First-principles data

BH10Li4N3 in I213, #199 by r²SCAN + spin-orbit coupling -> E_g (r2SCAN+SOC) 4.25 eV
Cd3Se2Te in Fdd2, #43 by r²SCAN + spin-orbit coupling -> E_g (r2SCAN+SOC) 0.87 eV
H7LiO16S4 in P1, #1 by r²SCAN + spin-orbit coupling -> E_g (r2SCAN+SOC) 6.89 eV
Bi2K3Se6Y in C2/m, #12 by r²SCAN + spin-orbit coupling -> E_g (r2SCAN+SOC) 1.63 eV
Na4Ga3Si3O12Cl in P-43n by r²SCAN + spin-orbit coupling -> E_g (r2SCAN+SOC) 4.87 eV
Cs5SbO4F2 in Amm2 by r²SCAN + spin-orbit coupling -> E_g (r2SCAN+SOC) 3.64 eV
C24H46Cl2P2Pt in P-1, #2 by r²SCAN + spin-orbit coupling -> E_g (r2SCAN+SOC) 3.24 eV
NH4Sb4F13 in I-4 by r²SCAN + spin-orbit coupling -> E_g (r2SCAN+SOC) 5.18 eV
FrLiPbS2 in C2/m by r²SCAN + spin-orbit coupling -> E_g (r2SCAN+SOC) 1.96 eV
O11Ta2W2 in C2, #5 by r²SCAN + spin-orbit coupling -> E_g (r2SCAN+SOC) 2.42 eV
F6GaLiRb2 in R-3m, #166 by r²SCAN + spin-orbit coupling -> E_g (r2SCAN+SOC) 7.47 eV
K2Sn2Ge2O7 in P-3m1 by r²SCAN + spin-orbit coupling -> E_g (r2SCAN+SOC) 2.84 eV
Ba2CdS3 in Pnma by r²SCAN + spin-orbit coupling -> E_g (r2SCAN+SOC) 2.59 eV
IK2ORb in P4/mmm, #123 by r²SCAN + spin-orbit coupling -> E_g (r2SCAN+SOC) 1.31 eV
Hg(SeH)Br in Cm by r²SCAN + spin-orbit coupling -> E_g (r2SCAN+SOC) 1.50 eV
Cu3Ga3Se2Te4 in C2, #5 by r²SCAN + spin-orbit coupling -> E_g (r2SCAN+SOC) 0.54 eV
Rb3Ac2ScS6 in C2/m by r²SCAN + spin-orbit coupling -> E_g (r2SCAN+SOC) 2.73 eV
C5H10N3O4P in P-1, #2 by r²SCAN + spin-orbit coupling -> E_g (r2SCAN+SOC) 3.39 eV
NaO8Sb5 in P-1, #2 by r²SCAN + spin-orbit coupling -> E_g (r2SCAN+SOC) 3.04 eV
LiRuSbZr in F-43m, #216 by r²SCAN + spin-orbit coupling -> E_g (r2SCAN+SOC) 1.46 eV
Cs2ZnSiS4 in Fddd by r²SCAN + spin-orbit coupling -> E_g (r2SCAN+SOC) 3.74 eV
GeMgO5Sn in C2/c, #15 by r²SCAN + spin-orbit coupling -> E_g (r2SCAN+SOC) 2.88 eV
AlRb3Se3 in C2/m, #12 by r²SCAN + spin-orbit coupling -> E_g (r2SCAN+SOC) 2.82 eV
C2H6MgO6 in Pbca, #61 by r²SCAN + spin-orbit coupling -> E_g (r2SCAN+SOC) 5.55 eV